DFT results

Compound & Space group & Method & Lowest optical phonon at the zone centre (negative if imaginary) [cm⁻¹] \\
\hline
ZnCN2 (zinc cyanamide) & R-3m, no. 166 & PET-MAD-S 1.6 (machine-learned potential) & 162.3 \\